Calculations on a nearest-neighbor Vac_Si–S_Si pair in silicon with HSE06 yield a binding energy (positive if they attract) (S_Si(+1) + v_Si(0) → S_Si–v_Si(+1)) of 2.58 eV, a binding energy (positive if they attract) (S_Si(+1) + v_Si(-1) → S_Si–v_Si(0)) of 2.73 eV and a binding energy (positive if they attract) (S_Si(0) + v_Si(-1) → S_Si–v_Si(-1)) of 2.58 eV.